{"compound": "monoclinic Ge6SeTe5", "space_group": "Cm", "system": "(001) in-plane biaxial strain of -2%", "method": "LDA", "elastic strain energy [meV per atom]": 4.553, "average in-plane normal stress (+ tensile, − compressive) [GPa]": -1.233}